Simulation summary

formula; space group; system; theory; remark; result
α-cristobalite SiO2(101) with 4.9 single silanols per nm²; -; "C atom (in a molecule with no bond to the surface; bonded to H and 2 C; one of 5 alike) of intact adsorbed aniline, coverage 0.61 per nm²"; r²SCAN+rVV10; -; "r(C-H) 1.08 angstrom; r(C-C) 1.39 angstrom; z − z(top heavy atom of the adsorbate-free surface) 1.5 angstrom"
cubic copper (Cu); Fm-3m; Si-S pair (Si on Cu's site and S on Cu's site), 108-site supercell, 4.46 Å apart, on lattice sites 4.37 Å apart, sharing 2 host neighbours; r²SCAN; this method missed its lab check on indium's pairs in Cu and Ag; pair binding energy (positive when binding is favorable) -0.040 eV
clean W(110); -; "Cl atom (in Cl3Mo; bonded to Mo, and to W of the surface) of the adsorbed product of the step MoCl4* → MoCl3* + Cl* (earlier: MoCl5 dissociates at its bond to Cl), coverage 0.88 per nm²"; RPBE ΔSCF on r²SCAN+rVV10 geometries; "not checked against measurements; the product may have lower forms"; Cl 2p3/2 binding energy plus the adsorbate-free surface's work function minus the 2p3/2 binding energy of Cl bonded to H in gaseous HCl -3.79 eV
Nb + Te system (two neutral atoms in free space); -; lowest electronic state found, classical scattering by the repulsive part of the potential, by centre-of-mass energy; scalar-relativistic ωB97M-V; not checked against measurements; "transport cross section at 100 eV 5.60 Å²; transport cross section at 300 eV 3.48 Å²; transport cross section at 1000 eV 1.90 Å²; transport cross section at 3000 eV 1.03 Å²"
nitrided SiO2/4H-SiC (polar faces); -; "interstitial O (charge 0; 0.5 Å into the 4H-SiC from the interface at the C face (000-1) of 4H-SiC; nearest its centre are O at 0.0 Å, C at 1.4 Å and Si at 1.6 Å) in a stack"; PBEsol on HSE06 geometries; "atoms' shifts narrowly missed their lab check; one small model of the interface; a lower structure may be missing"; "initial-state C 1s BE with the defect minus that without it, for one atom 1.4 Å from the defect center 1.04 eV; initial-state Si 2p BE with the defect minus that without it, for one atom 1.6 Å from the defect center -0.03 eV; initial-state O 1s BE with the defect minus that without it, for one atom 2.2 Å from the defect center -0.17 eV; initial-state N 1s BE with the defect minus that without it, for one atom 2.5 Å from the defect center -0.36 eV; initial-state Si 2p BE with the defect minus that without it, for one atom 2.5 Å from the defect center -0.33 eV; initial-state N 1s BE with the defect minus that without it, for one atom 2.6 Å from the defect center -0.11 eV"
gas-phase DEA channel AgCl(NH3) + e⁻ → AgCl⁻ + NH3; -; -; B2GP-PLYP-D3(BJ)//ωB97X-D3(BJ); not checked against measurements; thermochemical onset at 0 K -0.22 eV
amorphous Si3N4 with surface densities of 4.3 NH2 and 4.3 NH per nm²; -; "reaction N-H* + MoO2Cl2 → N-MoO2Cl* + HCl at a full inhibitor layer of pivalic acid (bound by tBuCOOH + NH2* → C5H9O2* + NH3; 3.4 per nm²), less one molecule per cell,, 1.16 nm² cell, gas at 10 Pa"; transition-state theory on r²SCAN+rVV10; "not checked against measurements; its edge-sharing tetrahedra may be unusually reactive; one patch of a glass that a learned potential made; the slab has a lower form; with estimated vibrations"; "log10 of the net turnover frequency in s⁻¹ at 250 °C, neglecting competing reactions -5.2; log10 of the net turnover frequency in s⁻¹ at 400 °C, neglecting competing reactions -4.5; log10 of the net turnover frequency in s⁻¹ at 550 °C, neglecting competing reactions -4.0"
Cl adlayer on the Si-terminated t-WSi2(112) surface; -; 1.24 nm² cell; r²SCAN+rVV10//rev-vdW-DF2; "not checked against measurements; the surface itself rearranges; may be far too high, as forms that rebuild the surface were set aside"; "mean formation energy per adsorbate at 12.9 per nm², against Cl2(g) -1.63 eV; mean formation energy per adsorbate at 14.5 per nm², against Cl2(g) -0.93 eV"